r2SCAN+rVV10 predicts that CsGaSb₂ (Cmme) has a net magnetic moment μ of 0.00 μB/atom.
DFT (r2SCAN) predicts that Na₂MgAlGe₂ (P4̄m2) has a net magnetic moment μ of 0.00 μB/atom.
r2SCAN+rVV10 gives ordered CsMg₀.₇Zn₀.₃As (Pmm2) a net magnetic moment μ of 0.00 μB/atom.
HSE06+D3 gives ordered Ge₀.₁₂₅Si₀.₈₇₅ (I4̄2m) a net magnetic moment μ of 0.00 μB/atom.